Calculated properties

formula; symmetry; system; functional; remark; result
Sr2ThS4; Cmmm; -; HSE; -; theoretical min. direct gap 3.758 eV
SrZnPd4; Cmmm; -; GGA-PBEsol; -; bulk modulus B0 119 GPa
Ca4TeSeF4; Cmmm; +2% biaxial strain in the (001) plane; r²SCAN; -; atomic volume 19.0 Å3/atom
Y3SbBi2; P-3m1; -; HSE03+SOC; -; theoretical bandgap 0.00 eV
Ru2Rh4In5Ga; I4mm; +2% uniaxial strain along [110]; PET-MAD-S 1.6 (machine-learned potential); without LO-TO splitting; highest Γ-point phonon frequency 228 cm-1
ScGaSe2Te; Imm2; -; PET-OMAD-S (machine-learned potential); -; enthalpy of mixing ΔH_mix from the Immm end members Sc2Se2Te and Ga2Se2Te 67.61 meV atom⁻¹
YNiHgGe2; I-4m2; -; r2SCAN-L; -; mean density of states in a window of roughly ±0.2 eV centred on EF 0.268 states/eV per atom
CuBS2; I-42d; +2.25% biaxial strain in the (100) plane, other dimensions held; r2SCAN-L; -; "total energy per atom referenced to zero strain 10.70 meV atom⁻¹; ⟨σ∥⟩ (tension positive) 5.449 GPa"